DFT results

revPBE+D3(BJ) predicts that AlGa3N2As2 (space group Fmm2) has a mixing energy relative to Ga2NAs and Al2NAs in the P-4m2 structure of -3.106 meV per atom. r²SCAN gives AlGaNAs (space group Pmm2) (remark: doubtful: it includes the strain energy of another functional's geometry) a mixing energy relative to Ga2NAs and Al2NAs in the P-4m2 structure of -9.391 meV per atom.